Calculated properties

crystal	system	functional	remark	d_min(Hf_ads-Ru_surf) [Å]	d_min(Cl_ads-Ru_surf) [Å]	d_min(C_ads-Ru_surf) [Å]	d_min(H_ads-Ru_surf) [Å]	largest Hf-Cl bond length change, adsorbed minus free molecule [Å]	largest Hf-C bond length change, adsorbed minus free molecule [Å]
HfCp2Cl2 adsorbed on bare Ru(0001)	coverage 0.99 per nm², intact	r2SCAN+rVV10	at best metastable, as a reacted form is lower in r2SCAN+rVV10	2.84	2.49	2.47	1.92	0.320	0.095